Simulation summary

the study of doping limits (r2SCAN, against HSE06's band edges) predicts that Ca2HfO4 (Pbam) has an n-type Fermi-level pinning position below the conduction band edge of 0.253 eV and a Fermi-level limit for hole doping, measured upward from the top of the valence band of 1.47 eV.
a search for hops corrected in HSE06 (with a learned potential, which alone relaxed some or all structures) predicts that triclinic MoZr₂O₆ (No. 2) has a copper interstitial migration energy along the most favorable pathway (HSE06) of 0.534 eV.
r2SCAN+rVV10 predicts that the (010) surface of Li2PdBr4 (Cmce) has an ionization potential (IP) of 5.92 eV.
r2SCAN+rVV10 gives orthorhombic Au₄Ag₃ (No. 71) a ρ of 15.45 g/cm³, an energy above the convex hull of competing phases of 2 meV per atom, a cohesion energy of 3.61 eV/atom and a total DOS at the Fermi energy of 0.24 per eV per atom.
PBEsol gives tetragonal Pb₄PdRh (No. 97) a V/N of 22.2 Å^3/atom.
r2SCAN+rVV10 gives triclinic K₂N₂O₅ (No. 1) a formation energy of -1.06 eV/atom.
r²SCAN predicts that monoclinic Ti₈O₉(001) surface (No. 12) has a surface formation energy of 1.39 J/m2.
r2SCAN+rVV10 predicts that orthorhombic Rh₃La₂Si₅ (No. 72) has a formation energy of -1.01 eV/atom.
r2SCAN+D4 predicts that triclinic ErPSe₄ (No. 2) has a V/N of 26.9 Å^3/atom.
r2SCAN+rVV10 gives triclinic Al₈In₃WSb₁₂ (No. 1) a maximum on-site magnetic moment of 1.73 μ_B, a magnetisation μ0M of 0.00 T and an energetic preference for ferromagnetism over the lowest-lying alternative ordering of -6 meV per magnetic atom.
r²SCAN predicts that monoclinic Ir₁₆GaCa₇O₄₈ (No. 8) has a compression modulus of 102 GPa.
G₀W₀@r2SCAN, before the exciton predicts that trigonal In₂Sc₄O₉ (No. 165) has a calculated Eg (G0W0, no excitonic correction) of 5.85 eV.
r2SCAN+rVV10 predicts that tetragonal ordered Mg₀.₅Cd₀.₅SnP₂(114) surface (No. 82) has a surface formation energy of 0.96 J/m2.
the study of doping limits (r2SCAN, against HSE06's band edges) gives B20 RuGe (No. 198) an n-type Fermi-level pinning position below the conduction band edge of 0.01 eV and a Fermi-level limit for hole doping, measured upward from the top of the valence band of -1.24 eV.
r2SCAN+rVV10 predicts that rhombohedral Sc₂CS (No. 166) has a V/N of 15.1 Å^3/atom.
r2SCAN+rVV10 gives Eu2MgZn (P4/mmm) a ρ of 5.78 g/cm³, an energy above the convex hull of competing phases of -3 meV per atom, a cohesion energy of 2.28 eV/atom and a total DOS at the Fermi energy of 0.75 per eV per atom.
DFT (r2SCAN) gives orthorhombic FeBaF₄ (No. 36) (start: r²SCAN) a r²SCAN bandgap before the G₀W₀ correction of 1.41 eV.
HSEsol predicts that monoclinic Al₃₁InSb₁₆P₁₆ (No. 5) has a V/N of 24.2 Å^3/atom.
r²SCAN gives tetragonal Pd₁₃Cr₃ (No. 139) a ρ of 10.79 g/cm³, an energy above the convex hull of competing phases of 1 meV per atom, a cohesion energy of 4.10 eV/atom and a total DOS at the Fermi energy of 1.43 per eV per atom.
r2SCAN+U+rVV10 gives monoclinic V₄Ti₂O₉ (No. 15) a ρ of 4.77 g/cm³ and an energy above the convex hull of competing phases of 27 meV per atom.
r2SCAN+U+rVV10 gives the (1-10) surface of Cu2VO3(AsO4) (P-1) (remark: perhaps lowered by a distortion) a surface formation energy of 0.73 J/m2.
derived from HSE06, and from the study of doping limits (r2SCAN+rVV10, against HSE06's band edges) gives tetragonal ordered Hg₀.₄Cd₀.₄Zn₀.₂Te (No. 119) a width of the Fermi-level window between the doping limits of 1.33 eV.
OFR2 predicts that a Cᵢ center in tetragonal Pd₈Ta (No. 139) has a change in total magnetic moment of the cell on adding one C atom of 0.00 μ_B.
r²SCAN gives monoclinic Y₄Se₃S₂(001) surface (No. 12) a work function of 3.45 eV.